First-principles data

Sc4Y3N7 (space group Imm2, No. 44); r²SCAN; lattice constant a 3.298 Å; lattice parameter b 4.698 Å; lattice parameter c 23.17 Å
TaRhCu4 (space group F-43m), neutral Cu-on-Ta antisite, 24-atom cell, from the pure elements; PBEsol; defect formation energy 1.96 eV